First-principles data

formula  symmetry  system  method  remark  calculated band gap [eV]
monoclinic LuYO₄  Cm  (010) surface plane, 3.6-Å-thick slab  TM  doubtful: the run may have ended in a false, metastable or unconverged electronic or spin state  2.13